First-principles data

- Cu2O(100) with 5.6 bridging OH per nm² (a model of copper's native oxide), carrying the product of O-H* + Ru(PhEt)(Et-chd) → O-Ru(PhEt)(Et-chd·H)*, reaction Ru(PhEt)(Et-chd·H)* + H2 → RuH(PhEt)* + Et-chd·H2, 1.43 nm² cell, gas at 10 Pa: transition-state theory on r2SCAN+rVV10 (remark: not checked against measurements; a lower path may exist; a spin crossing wasn't calculated; an unconfirmed saddle; its electronic state is in doubt; the path was followed in a higher electronic state; the saddle may be that of another motion; with estimated vibrations) log10 of the net rate per site in s⁻¹ at 150 °C, ignoring competing reactions -7.1, log10 of the net rate per site in s⁻¹ at 250 °C, ignoring competing reactions -5.0, log10 of the net rate per site in s⁻¹ at 350 °C, ignoring competing reactions -3.5, log10 of the net rate per site in s⁻¹ at 450 °C, ignoring competing reactions -2.5
- bare Mo(110), reaction [C2H5O]* + Mo(NtBu)2(NMe2)2 → NMe2* + [C2H5O]Mo(NtBu)2(NMe2) (Mo(NtBu)2(NMe2)2 = bis(tert-butylimido)bis(dimethylamido)molybdenum) at a full inhibitor layer of ethanol (bound by EtOH → C2H5O* + ½ H2; 5.9 per nm²), less one molecule per cell,, 1.54 nm² cell, gas at 10 Pa: transition-state theory on optB88-vdW//r2SCAN+rVV10 (remark: not checked against measurements; a lower path may exist; an unconfirmed saddle; the reference layer relaxed to a lower form; with estimated vibrations) log10 of the net rate per site in s⁻¹ at 150 °C, ignoring competing reactions -27.9, log10 of the net rate per site in s⁻¹ at 250 °C, ignoring competing reactions -23.8, log10 of the net rate per site in s⁻¹ at 350 °C, ignoring competing reactions -20.9